First-principles data

crystal  case  theory  remark  change in the vacuum level from the unmodified surface, with potentials aligned deep in the slab [eV]
amorphous HfO2 surface with an initial OH density of 6.7 nm⁻², after uptake of 5.0 HF nm⁻²  simulation cell with a 1.20 nm² cross-section parallel to the surface  rev-vdW-DF2//r²SCAN+rVV10  a rebuilt layer, which a real surface needn't reach; one patch of a glass that a learned potential made  0.57